compound, symmetry, system, method, remark, result
Pt(111) with 8.4 F per nm² on its terrace, -, "etch step *PtF4 + *F → PtF5(g) (the Pt is an adatom, and takes F from the terrace), 1.07 nm² cell", rev-vdW-DF2//r²SCAN+rVV10, not checked against measurements; the open-shell product is less sure, "product desorption energy, starting from its lowest-energy adsorption mode found 2.65 eV"
dissociative electron attachment to gas-phase BH3(THF) yielding H and BH2(THF)⁻ as a loosely bound ion–neutral complex, -, thf: tetrahydrofuran, ωB97M-V//ωB97X-D3(BJ), not checked against measurements; a ground state's spin is unsure, 0 K thermochemical threshold energy 4.83 eV
SiHF3* on Si-terminated CoSi2(111), -, -, r²SCAN+rVV10//rev-vdW-DF2, the same calculation in rev-vdW-DF2 missed its lab check on binding energies, free energy of adsorption with harmonic vibrational contributions at 200 °C and 10 Pa 0.87 eV; free energy of adsorption with harmonic vibrational contributions at 300 °C and 10 Pa 1.08 eV; free energy of adsorption with harmonic vibrational contributions at 400 °C and 10 Pa 1.29 eV
amorphous HfO2 with 6.7 OH/nm², -, "pinacolborane adsorbed, 1.19 nm² cell", rev-vdW-DF2//r²SCAN+rVV10, not checked against measurements; includes a surface proton's move; one patch of a glass that a learned potential made, E_ads of the molecule (negative = bound) -1.28 eV
formation of RuO2(OH)2 from RuO4 and H2 via gas-phase addition, -, -, CCSD(T)//ωB97X-D3(BJ), not checked against measurements, molar reaction enthalpy Δ_rH at T = 298 K -199.2 kJ/mol
Al(CH3)I_ads → Al(CH3)_ads + I_ads on aluminum-terminated Al3Ti(110), -, -, RPBE//rev-vdW-DF2, this method puts whole depositions too far uphill, energy of reaction with all species adsorbed separately 0.04 eV
elementary step CH3CHCH* + * → CH3CCH* + H* on Rh(111), -, -, RPBE//rev-vdW-DF2, not checked against measurements, energy of reaction with all species adsorbed separately -0.37 eV
fluorine substituting for oxygen in amorphous indium gallium oxide with In:Ga = 3:1, -, "at an O site originally bonded to Ga at 1.81 Å, Ga at 1.99 Å, In at 2.10 Å", HISS, a learned potential made the glass; not checked against measurements; one site in one model; includes a lasting rearrangement of the glass, (-/+) charge transition level below the CBM -0.60 eV
hafnium, P63/mmc, "one nitrogen atom captured by a single vacancy, vacancies in equilibrium, under 1 bar of N2, if no compound forms", PBEsol on rescaled r²SCAN geometries, "not checked against measurements; a site further from the vacancy may bind it more; beyond the dilute limit, so only a formal value", common logarithm of the equilibrium N-to-host atom ratio in solid solution at 100 °C 13.2; common logarithm of the equilibrium N-to-host atom ratio in solid solution at 400 °C 5.7; common logarithm of the equilibrium N-to-host atom ratio in solid solution at 800 °C 2.3
formation of MoO(SiH3O)(SiH3)F2 from MoO2F2 and Si2H6 via gas-phase addition, -, -, PBE0-D3(BJ)//ωB97X-D3(BJ), not checked against measurements, "enthalpy of activation at 298 K (singlet pathway, from separated reactants) 104.5 kJ/mol"
4H-silicon carbide, -, "O substituting for C (O_C), 4H polytype, hexagonal (h) C site, charge +1, 1 unpaired electron, no free-carrier scattering, 1e20 defects/cm³, averaged over directions", HSE06 (partly with r²SCAN force constants) + T-matrix and Boltzmann transport, "the same calculation in r2SCAN missed its lab check on dopants that give free carriers; the defect's scattering is probably a little low; leaves out scattering by the defect's spin or reorientation; from a small supercell, whose images affect the defect strongly", relative decrease in lattice thermal conductivity κ_L at room temperature 54 %; additional thermal resistivity at room temperature 2.5 m K/kW
"slab model of the tetragonal ZrO2 (001) surface (P42/nmc, free-standing, 6 cation layers)", -, "indexed on a 3.6 × 3.6 × 5.2 Å cell, with 1 × (O replaced by NH) on each face per 26 Å² cell", r²SCAN on r²SCAN+rVV10 geometries, not checked against measurements; sensitive to the arrangement of H, absolute difference in E_vac between the top and bottom surfaces 0.00 eV
gas-phase reaction MgH2 + NH3 → MgH(NH2) + H2, -, -, r²SCAN-D4//PBE0-D3(BJ), not checked against measurements; the barrier from the reactants' complex may be much higher, "enthalpy of activation at 298 K (one step, relative to separated reactants) -9.7 kJ/mol"
Ni-terminated δ-Ni2Si(100) (axes b < a < c) with adsorbed cyclo[C(CH2CH3)(SiCl)CHCHCHCH], -, -, RPBE//rev-vdW-DF2, the same calculation in rev-vdW-DF2 missed its lab check, "energy of formation from CH4(g), SiH4(g), HCl(g) and H2(g) 6.68 eV"
"InGaZnO4 (amorphous, low density, 5.24 g/cm³)", -, "O atom (bonded to 2 Ga and 1 Zn; 3.71 Å from the defect) at an O vacancy holding one H (charge +1; as H on metal; the missing O was bonded to 1 In, 2 Ga and 1 Zn; nearest metals Ga at 2.0 Å, Ga at 2.0 Å, Zn at 2.1 Å, In at 2.4 Å and Zn at 3.7 Å)", r2SCAN, such values missed their lab check; a learned potential made the glass; the structure isn't a minimum in HSE06, electric quadrupole coupling constant C_Q of the O-17 nucleus 4.02 MHz; asymmetry parameter of the nuclear quadrupole interaction 0.59
"Si(111), with one Cl on each top Si atom, after adsorbing 6.9 Cl per nm²", -, "reaction 1/2 Cl2(g) → Cl(surface), 1.15 nm² cell", (RPA+rSE)@PBEsol//r²SCAN+rVV10, "r2SCAN+rVV10 missed its lab check on metals; a rebuilt layer, which a real surface needn't reach", mean ΔE_rxn from zero up to this coverage -1.21 eV